* bare NiAl (110) substrate, surface Ni atom (bonded to 6 Al and 4 Ni, and to Cl of the adsorbate; 0.2 Å below the adsorbate-free surface's top heavy atom; one of 2 alike) beside reacted SiMeCl3 (split into CH3Cl2Si (on Ni) and Cl (on Al and Ni)), coverage 1.08 per nm²: r2SCAN+rVV10 (remark: other products may be lower) distance from Ni to its nearest bonded Al neighbour 2.38 Å, largest bond length d(Ni–Al) 2.60 Å, shortest Ni-Ni bond distance 2.76 Å, upper end of the Ni–Ni bond-length range 2.88 Å, r(Ni_surf–Cl_ads) 2.53 Å